molybdenum technetium oxide MoTcO5 (space group C2/c, No. 15) / DFT (r2SCAN) / heat of formation -1.82 eV/atom
ZrN2O5 (space group P-1, No. 2) / r2SCAN+rVV10 / heat of formation -1.49 eV/atom
La6Gd2O11 (space group P63mc) / DFT (r2SCAN) / heat of formation -3.53 eV/atom
Mg2SnMoSe6 (space group R-3m) / r2SCAN+rVV10 / heat of formation -0.64 eV/atom
Zr2SiO6 (space group P2/c) / DFT (r2SCAN) / heat of formation -3.49 eV/atom
Fe18Al20Si (space group P2/m) / DFT (r2SCAN) / heat of formation -0.20 eV/atom
SrVO3F (space group P-62c, No. 190) / r2SCAN+rVV10 / heat of formation -3.21 eV/atom
PdHf2O6 (space group Pbcn) / DFT (r2SCAN) / heat of formation -2.61 eV/atom